Computed values

[RPBE] Zr at the Σ3 (112)[1-10] symmetric tilt grain boundary of bcc Mo, one segregated atom for every 0.73 nm² of boundary (remark: the same calculation in r2SCAN missed its lab check): segregation energy at the most stable site, relative to a substitutional site in bulk Mo (negative = favorable segregation) = -0.04 eV